First-principles data

compound	space group	case	method	remark	result
Ca2LaSbO6(001) slab	P2_1/c, no. 14	16.5 Å slab	HISS+SOC	doubtful: the cells may differ in a second way, such as a distortion that only some of them made, so their differences needn't come from the stated change	ionization potential 6.0 eV
Ta2Co5NiAl4	I4/mmm, no. 139	-	HSE06	-	volume 12 Å³ per atom
elpasolite Rb2NaCuF6	-	Zn at the Cu position, substituted fraction x = 1/4	PBEsol	doubtful: two programs disagree under PBEsol	net spin moment of the cell 5 μB
YSc2Cu(110) slab	Cmcm, no. 63	12.7 Å slab	r²SCAN	-	surface energy 1.4 J/m²
Hf4Ni3Cu	Pm, no. 6	-	LDA	-	density of states within about 0.4 eV of the Fermi level 0.749 states/eV per atom
ScZn2BiO6	R3, no. 146	neutral missing Sc atom, supercell size: 40 atoms	r²SCAN	-	computed widest gap near the Fermi level 1.208 eV; computed gap between filled and empty levels 0.000 eV
Hf6FeTe2	P31m	P substituting for Te, 1 in 6	PET-OMAD-S (machine-learned potential)	-	substitution energy -1.2 eV
1T-NbTe2	-	-	rVV10	-	density of states within about 0.4 eV of the Fermi level 0.631 states/eV per atom